| Compound | Space group | Method | Result |
|---|---|---|---|
| Y₃O₄I | P4/mmm | DFT (r2SCAN) | harmonic mean of the directional hole effective masses 1.169 m_0 |
| As₃PTe₆ | Pm | rVV10 | enthalpy of formation 0.04 eV/atom |